Formula & Space group & Functional & Result \\
\hline
orthorhombic intermetallic CaMgAl & Amm2, No. 38 & r2SCAN & mean Bader charge (Ca) 1.27 e; mean Bader charge (Mg) 0.76 e; mean Bader charge (Al) -1.96 e \\
CuIn2PSe2 & I-4m2 & r2SCAN+rVV10 & mean Bader charge (Cu) 0.41 e; mean Bader charge (In) 1.04 e; mean Bader charge (P) -0.95 e; mean Bader charge (Se) -0.76 e \\
AgAu5In & C2/c & r2SCAN & mean Bader charge (Ag) 0.25 e; mean Bader charge (Au) -0.23 e; mean Bader charge (In) 0.89 e \\
rhombohedral copper hafnium sulfide Cu4Hf7S16 & R3m, No. 160 & r2SCAN & mean Bader charge (Cu) 0.60 e; mean Bader charge (Hf) 2.23 e; mean Bader charge (S) -1.12 e \\
triclinic SiO2 & P-1, No. 2 & r2SCAN & mean Bader charge (Si) 3.37 e; mean Bader charge (O) -1.68 e \\
hexagonal K4I2O9 & P63/mmc, No. 194 & r2SCAN & mean Bader charge (K) 0.89 e; mean Bader charge (I) 3.51 e; mean Bader charge (O) -1.18 e \\
Ni5RhTe12 & C2/m & r2SCAN+rVV10 & mean Bader charge (Ni) 0.07 e; mean Bader charge (Rh) -0.23 e; mean Bader charge (Te) -0.01 e \\
monoclinic chromium nitride Cr3N2 & C2/m, No. 12 & r2SCAN & mean Bader charge (Cr) 1.06 e; mean Bader charge (N) -1.59 e \\